Calculated properties

NbHfTaC3 [Imm2] was studied in PET-OMAD-S (machine-learned potential), where its compression modulus equals 272 GPa.

V3Mo2Ru [P4/mmm] was studied in PET-OMAD-S (machine-learned potential), where its compression modulus equals 230 GPa.

Zr3RuPd2Al3 [P-62m] was studied in PBEsol, where its compression modulus equals 147 GPa.

CdZn5S5Se [P3m1] was studied in PET-OMAD-S (machine-learned potential), where its compression modulus equals 70 GPa.

Nb2W2CN3 [Pm] was studied in SevenNet-l3i5 (machine-learned potential), where its compression modulus equals 324 GPa.

Within HSE06, KGaGeSe4 [I-4] is found to have a compression modulus of 20 GPa.

Within r2SCAN, GaAl6P4As3 [R3m] is found to have a compression modulus of 83 GPa.

Within HSE06, Nb2CoSi2 [Immm] is found to have a compression modulus of 230 GPa.

Within PET-OMat-S (machine-learned potential), Pt8AgAu [P2/m] is found to have a compression modulus of 213 GPa.

Within MACE-MPA-0 (machine-learned potential), Sc2ZrGaO [P4/mmm] is found to have a compression modulus of 111 GPa.

Within GFN1-xTB (tight binding), In2Al4P5As [P3m1] is found to have a compression modulus of 68 GPa.

Within PBEsol, CsKS [P4/nmm] is found to have a compression modulus of 18 GPa.

MoPt3 [P4/mmm] was studied in r2SCAN, where its compression modulus equals 277 GPa.

CoMn8 [I4/mmm] was studied in r2SCAN (remark: not the ground state; doubtful), where its compression modulus equals 308 GPa.

RbK2Cu3P2 [R-3m] was studied in MACE-MPA-0 (machine-learned potential), where its compression modulus equals 21 GPa.

Within PET-OMat-S (machine-learned potential), CaZrB4 [P6/mmm] is found to have a compression modulus of 166 GPa.

Within HSE06, TiSi2S6 [P-31m] is found to have a compression modulus of 114 GPa.

MgCd3SeTe2S [Pm] was studied in MACE-MPA-0 (machine-learned potential), where its compression modulus equals 39 GPa.

AgCu5 [P4/mmm] was studied in MACE-MPA-0 (machine-learned potential), where its compression modulus equals 120 GPa.

Within rVV10, As2SnSe5 [P1] is found to have a compression modulus of 15 GPa.

Within PET-OMat-S (machine-learned potential), HfNbMo2 [Pm] is found to have a compression modulus of 176 GPa.

NaMgBi [F-43m] was studied in AM05, where its compression modulus equals 28 GPa.

FeRh2In [P4/mmm] was studied in HSE06, where its compression modulus equals 188 GPa.

Within PET-OMat-S (machine-learned potential), Ba2GaSi5In2 [Amm2] is found to have a compression modulus of 52 GPa.